First-principles data

Within GLLB-SC, Ba2ZrPbO6 (P4/mmm) (+3% uniaxial strain along [001], other dimensions held) is found to have a theoretical min. direct gap of 1.537 eV.